Calculations on interstitial H near the interface of amorphous Al2O3 on amorphous SiO2 (0.3 Å into the amorphous SiO2 from interface 2, bonded to 1 O at charge +1, bonded to 1 Al at charge -1) with HSE06 hybrid DFT (remark: one site in one model; a metastable level; a lower state of another sort isn't counted; the H stays a proton, with its electrons on the stack's own atoms; its depth differs with its charge; this method missed its lab check; includes rebonding) yield a vertical level above valence band of amorphous Al2O3 (charge 0 to +1) of 0.81 eV, a relaxation energy after the vertical transition (charge 0 to +1) of 4.41 eV and a mass-weighted displacement ΔQ between the charge states (+1/0) of 12.8 amu^½ Å.